First-principles data

- hexagonal Nb₃Ta₄N₇ in P6̄m2, point defect C_N (site 4 of 4), 14.3% C: HSE computed gap between filled and empty levels 0.000 eV
- orthorhombic CoMnO₄ in Imma: HSE net magnetic moment 0.67 μB per atom
- TlCdCrCl6 in P312, neutral Cl interstitial, 27-atom cell: GAM computed widest gap near the Fermi level 1.248 eV, computed gap between filled and empty levels 0.070 eV
- trigonal V₂Nb₃C₂N₃ in P3m1, point defect Va_Nb⁰ (site 3 of 3), 40-atom cell: DFT-LDA density of states within about 0.4 eV of the Fermi level 0.466 states/eV per atom